Computed values

crystal	space group	system	theory	remark	calculated band gap [eV]	experiment
IrTeI	#156	-	HSE06+D3(BJ)	doubtful: it relaxed to a cell whose proportions differ from the given one's by over 8%	0.62	-
ordered BeSn₀.₅Ge₀.₅As₂	#82	under biaxial strain of +2% in the (001) plane	hybrid DFT (HSE06)	-	1.26	-
TiZrTaSe6	P3m1	+0.75% biaxial strain in the (0001) plane	SCAN	-	0.00	-
PdAu₂InSb₂	#115	-	hybrid DFT (HSE06)	-	0.00	-
Ca₂MgF₆	#139	-	HISS	-	9.83	-
α-Ti	#194	under biaxial strain of +2.4% in the (101̄0) plane	hybrid DFT (HSE06)	-	0.00	unstrained Ti (P63/mmc): band gap 0 eV (a metal, no gap)
Pb₂ZnSe₃	#9	fixed Cd₂ZnSe₃ cell	hybrid DFT (HSE06)	-	0.92	-
MoV3C4	Pmm2	-	hybrid DFT (HSE06)	-	0.00	-
BaTeWO₆	#143	-	hybrid DFT (HSE06)	-	4.22	-
Ba2Ga2TaNbO10	P-1	+1.2% biaxial strain in the (001) plane	vdW-DF3-opt2	-	3.12	-
ordered Sr₂SeBr₀.₅Cl₁.₅	#8	fixed Sr₄Te₂BrCl₃ cell	DFT (PBEsol)	-	3.21	-
ordered CdS₀.₂Se₀.₈	#82	-	hybrid DFT (HSE06)	-	1.61	-